Simulation summary

Within DFT (r2SCAN), TaRh5Ga4 (P4/mmm) is found to have a density of states within about 0.2 eV of the Fermi energy of 0.326 states/eV per atom.

Within r2SCAN+rVV10, a neutral O interstitial in Sc2GeSb2Te7 (P-3m1) (36-atom cell, from the pure elements) is found to have an E_f of -2.88 eV.